DFT results

[PBE+D3(BJ)] Al3BN4 (space group No. 36): volume per atom = 9.2 A^3/atom
[HSE06@PBE] WO3 (space group P4/nmm), -0.8% biaxial strain in the (001) plane: calculated bandgap = 2.24 eV; vs lab value: unstrained WO3 (phase not stated): band gap = 2.8 eV (orthorhombic)